First-principles data

## VPd₂, (100) surface slab, thickness of about 12 Å, with substitution of the outermost Pd by Pt
HSE results
calculated electronic band gap: 0.00 eV

## tetragonal Ti₃MnPd₄ (space group No. 123)
HSE results
density of electronic states g(E) within roughly 0.2 eV on either side of the Fermi level: 0.403 states/eV per atom

## monoclinic MnRh₃Ga₂ (space group No. 10)
AM05 results
density of electronic states g(E) within roughly 0.4 eV on either side of the Fermi level: 0.374 states/eV per atom
spin polarization P close to the Fermi level: 33.95 %
maximum atom-resolved spin moment: 3.605 μB

## monoclinic Sb₂AsS₂ (space group No. 12), Pt_{As} center, 1 in every 6 substituted
r²SCAN+D3(BJ) results
a-axis lattice constant: 10.95 Å
length of lattice vector b: 3.940 Å
lattice parameter c: 12.18 Å
average distance from the dopant site to its 3 nearest neighbors: 2.592 Å
per-atom volume change ΔV/V0: -2.479 %

## La2ZnCrO6 (space group R-3), (11-20) surface, 5.5 Å film
HSEsol results
EA: 2.95 eV

## Sc3NiZn2 (space group C2/m)
r²SCAN results
a-axis lattice constant: 4.654 Å
length of lattice vector b: 13.80 Å
lattice parameter c: 3.260 Å

## tetragonal RbHI₂ (space group No. 140)
r²SCAN results
bulk modulus K: 10 GPa

## cubic ScZr₆N₈ (space group No. 225), v_{N}⁰ center (6-fold site), calculated in a cell of 30 atoms
r²SCAN results
density of electronic states g(E) within roughly 0.4 eV on either side of the Fermi level: 0.176 states/eV per atom

## hexagonal BaCaRh₆Ge₄ (space group No. 191)
optB88-vdW results
remark: doubtful
density of electronic states g(E) within roughly 0.4 eV on either side of the Fermi level: 0.478 states/eV per atom

## orthorhombic MgCdZn₈O₁₀ (space group No. 65)
PET-OMAD-S (machine-learned potential) results
mean atomic volume: 10.1 Å^3/atom

## hexagonal Ni₃Sn, In_{Sn} center, 1 in every 6 substituted
r²SCAN results
remark: doubtful: the average over energy may be far from the value at the Fermi level itself, and can even change the other way
density of electronic states g(E) within roughly 0.4 eV on either side of the Fermi level: 0.855 states/eV per atom

## HfSn2Se6 (space group P-31m), sheet, 3 layers
rev-vdW-DF2 results
remark: doubtful: two programs disagree under rev-vdW-DF2
energy of cleavage: 0.32 J/m^2